Relaxed structures from a DFT study of CH2CNCCH2 adsorbed on Co/Si-terminated CoSi2(110)

They can include metastable forms and reference structures, such as a clean host or a free molecule. Learned potentials proposed many of the starting structures, and made any amorphous part.

A slab (C4Co30H4NSi60), relaxed in rev-vdW-DF2 with the first 54 atoms held:
99
Lattice="11.3475 0 0 -3.7825 10.6985 0 0 0 22.5" pbc="T T F"
Co 0 0 6
Si 6.935 0.446 6
Si 9.456 1.337 6
Co 5.043 1.783 6
Si 0.63 2.229 6
Si 3.152 3.12 6
Co -1.261 3.566 6
Si 5.674 4.012 6
Si 8.195 4.904 6
Co 3.783 5.349 6
Si -0.63 5.795 6
Si 1.891 6.687 6
Co -2.522 7.132 6
Si 4.413 7.578 6
Si 6.935 8.47 6
Co 2.522 8.915 6
Si -1.891 9.361 6
Si 0.63 10.253 6
Si 1.261 0.446 7.891
Co 8.195 0.892 7.891
Si 3.783 1.337 7.891
Si 6.304 2.229 7.891
Co 1.891 2.675 7.891
Si 8.826 3.12 7.891
Si 0 4.012 7.891
Co 6.935 4.458 7.891
Si 2.522 4.904 7.891
Si 5.043 5.795 7.891
Co 0.63 6.241 7.891
Si 7.565 6.687 7.891
Si -1.261 7.578 7.891
Co 5.674 8.024 7.891
Si 1.261 8.47 7.891
Si 3.782 9.361 7.891
Co -0.63 9.807 7.891
Si 6.304 10.253 7.891
Co 0 0 9.783
Si 6.935 0.446 9.783
Si 9.456 1.337 9.783
Co 5.043 1.783 9.783
Si 0.63 2.229 9.783
Si 3.152 3.12 9.783
Co -1.261 3.566 9.783
Si 5.674 4.012 9.783
Si 8.195 4.904 9.783
Co 3.783 5.349 9.783
Si -0.63 5.795 9.783
Si 1.891 6.687 9.783
Co -2.522 7.132 9.783
Si 4.413 7.578 9.783
Si 6.935 8.47 9.783
Co 2.522 8.915 9.783
Si -1.891 9.361 9.783
Si 0.63 10.253 9.783
Co 1.91 2.673 11.603
Co 0.583 6.276 11.64
Co -0.632 9.82 11.643
Si 1.257 0.457 11.687
Co 8.202 0.873 11.655
Si 3.797 1.354 11.689
Si 6.313 2.213 11.667
Si 8.852 3.087 11.667
Si 0.029 4.026 11.66
Co 6.963 4.446 11.716
Si 2.486 4.921 11.674
Si 4.969 5.776 11.726
Si 7.594 6.678 11.708
Si -1.317 7.598 11.741
Co 5.66 7.979 11.714
Si 1.264 8.49 11.684
Si 3.773 9.365 11.672
Si 6.316 10.26 11.666
Si 6.934 8.595 13.45
Si 6.899 0.468 13.541
Si 9.49 1.366 13.498
Co 5.035 1.841 13.545
Si 0.71 2.241 13.545
Co -1.161 3.555 13.504
Si 5.61 4.087 13.493
Si 8.368 4.854 13.496
Si 1.786 6.758 13.541
Si -1.847 9.41 13.541
Si 0.668 10.28 13.516
Co 0.018 0.035 13.569
Si 3.097 3.12 13.564
Co 3.561 5.327 13.646
Si -0.639 5.827 13.575
Co 2.548 8.917 13.55
Co 8.718 7.239 13.686
Si 4.457 7.629 13.684
N 6.07 5.377 14.723
C 7.387 5.66 14.906
C 4.901 6.211 14.92
C 7.959 6.72 15.632
C 3.883 5.697 15.737
H 8.97 6.585 16.023
H 3.071 6.339 16.08
H 7.316 7.38 16.223
H 4.08 4.806 16.34

A slab (C4Co30H4NSi60), relaxed in rev-vdW-DF2 with the first 54 atoms held:
99
Lattice="11.3475 0 0 -3.7825 10.6985 0 0 0 22.5" pbc="T T F"
Co 0 0 6
Si 6.935 0.446 6
Si 9.456 1.337 6
Co 5.043 1.783 6
Si 0.63 2.229 6
Si 3.152 3.12 6
Co -1.261 3.566 6
Si 5.674 4.012 6
Si 8.195 4.904 6
Co 3.783 5.349 6
Si -0.63 5.795 6
Si 1.891 6.687 6
Co -2.522 7.132 6
Si 4.413 7.578 6
Si 6.935 8.47 6
Co 2.522 8.915 6
Si -1.891 9.361 6
Si 0.63 10.253 6
Si 1.261 0.446 7.891
Co 8.195 0.892 7.891
Si 3.783 1.337 7.891
Si 6.304 2.229 7.891
Co 1.891 2.675 7.891
Si 8.826 3.12 7.891
Si 0 4.012 7.891
Co 6.935 4.458 7.891
Si 2.522 4.904 7.891
Si 5.043 5.795 7.891
Co 0.63 6.241 7.891
Si 7.565 6.687 7.891
Si -1.261 7.578 7.891
Co 5.674 8.024 7.891
Si 1.261 8.47 7.891
Si 3.782 9.361 7.891
Co -0.63 9.807 7.891
Si 6.304 10.253 7.891
Co 0 0 9.783
Si 6.935 0.446 9.783
Si 9.456 1.337 9.783
Co 5.043 1.783 9.783
Si 0.63 2.229 9.783
Si 3.152 3.12 9.783
Co -1.261 3.566 9.783
Si 5.674 4.012 9.783
Si 8.195 4.904 9.783
Co 3.783 5.349 9.783
Si -0.63 5.795 9.783
Si 1.891 6.687 9.783
Co -2.522 7.132 9.783
Si 4.413 7.578 9.783
Si 6.935 8.47 9.783
Co 2.522 8.915 9.783
Si -1.891 9.361 9.783
Si 0.63 10.253 9.783
Co 8.134 0.91 11.643
Co 6.893 4.454 11.621
Co 0.609 6.219 11.611
Co 5.716 8.034 11.597
Si 1.24 0.44 11.711
Si 3.8 1.322 11.698
Si 8.781 3.129 11.672
Si -0.035 4.02 11.687
Si 2.51 4.951 11.659
Si 5.042 5.829 11.684
Si 7.576 6.682 11.693
Si -1.261 7.558 11.673
Si 1.291 8.397 11.656
Si 3.824 9.351 11.667
Co -0.582 9.79 11.716
Si 6.281 10.285 11.68
Si 6.232 2.231 11.774
Co 1.902 2.675 11.753
Si 3.258 3.331 13.421
Si 9.398 1.373 13.542
Co 9.985 3.617 13.518
Co 3.739 5.547 13.548
Co -2.524 7.146 13.537
Co 2.668 8.71 13.515
Si -1.925 9.374 13.5
Si 0.883 10.121 13.471
Co 11.272 0.05 13.613
Si 6.98 0.35 13.566
Si 0.536 2.334 13.573
Si 5.682 4.099 13.6
Si 8.082 4.922 13.568
Si -0.639 5.823 13.564
Si 1.705 6.615 13.596
Si 4.706 7.658 13.642
Si 6.95 8.507 13.593
Co 4.914 1.824 13.708
N -1.392 10.621 14.762
C 3.759 0.221 14.914
C 1.227 0.612 14.917
C 1.127 1.96 15.457
C 4.386 1.17 15.725
H 1.993 2.45 15.915
H 5.436 1.013 15.986
H 0.198 2.15 16.008
H 3.827 1.789 16.427

A slab (C4Co30H4NSi60), relaxed in rev-vdW-DF2 with the first 54 atoms held:
99
Lattice="11.3475 0 0 -3.7825 10.6985 0 0 0 22.5" pbc="T T F"
Co 0 0 6
Si 6.935 0.446 6
Si 9.456 1.337 6
Co 5.043 1.783 6
Si 0.63 2.229 6
Si 3.152 3.12 6
Co -1.261 3.566 6
Si 5.674 4.012 6
Si 8.195 4.904 6
Co 3.783 5.349 6
Si -0.63 5.795 6
Si 1.891 6.687 6
Co -2.522 7.132 6
Si 4.413 7.578 6
Si 6.935 8.47 6
Co 2.522 8.915 6
Si -1.891 9.361 6
Si 0.63 10.253 6
Si 1.261 0.446 7.891
Co 8.195 0.892 7.891
Si 3.783 1.337 7.891
Si 6.304 2.229 7.891
Co 1.891 2.675 7.891
Si 8.826 3.12 7.891
Si 0 4.012 7.891
Co 6.935 4.458 7.891
Si 2.522 4.904 7.891
Si 5.043 5.795 7.891
Co 0.63 6.241 7.891
Si 7.565 6.687 7.891
Si -1.261 7.578 7.891
Co 5.674 8.024 7.891
Si 1.261 8.47 7.891
Si 3.782 9.361 7.891
Co -0.63 9.807 7.891
Si 6.304 10.253 7.891
Co 0 0 9.783
Si 6.935 0.446 9.783
Si 9.456 1.337 9.783
Co 5.043 1.783 9.783
Si 0.63 2.229 9.783
Si 3.152 3.12 9.783
Co -1.261 3.566 9.783
Si 5.674 4.012 9.783
Si 8.195 4.904 9.783
Co 3.783 5.349 9.783
Si -0.63 5.795 9.783
Si 1.891 6.687 9.783
Co -2.522 7.132 9.783
Si 4.413 7.578 9.783
Si 6.935 8.47 9.783
Co 2.522 8.915 9.783
Si -1.891 9.361 9.783
Si 0.63 10.253 9.783
Co 1.853 2.691 11.644
Co 0.619 6.24 11.621
Co 5.681 8.004 11.645
Co -0.599 9.841 11.634
Si 1.272 0.446 11.662
Si 3.782 1.386 11.707
Si 6.277 2.197 11.722
Si 8.863 3.106 11.72
Si -0.043 4.028 11.719
Co 6.945 4.433 11.694
Si 2.515 4.913 11.686
Si 5.019 5.802 11.675
Si 7.582 6.709 11.674
Si -1.259 7.604 11.68
Si 1.262 8.458 11.665
Si 3.788 9.332 11.664
Si 6.319 10.226 11.665
Co 8.194 0.884 11.762
Si 5.579 4.076 13.434
Si 8.229 5.015 13.439
Si 0.598 2.221 13.518
Si -0.582 5.85 13.55
Si 1.853 6.678 13.54
Si 4.392 7.579 13.514
Si 6.954 8.484 13.507
Co 2.499 8.883 13.519
Si -1.84 9.39 13.537
Si 0.657 10.261 13.506
Co -3.734 10.689 13.516
Si 6.939 0.347 13.602
Si 9.513 1.251 13.605
Si 3.058 3.13 13.564
Co 3.744 5.354 13.567
Co -2.495 7.171 13.563
Co 4.971 1.887 13.673
Co -1.288 3.675 13.677
C 6.696 1.58 15.048
C 8.921 2.361 15.051
N 7.616 2.512 15.374
C 5.403 1.571 15.661
C 9.929 3.166 15.668
H 4.982 0.607 15.957
H -0.484 2.684 15.962
H 5.175 2.393 16.347
H 9.588 3.95 16.353
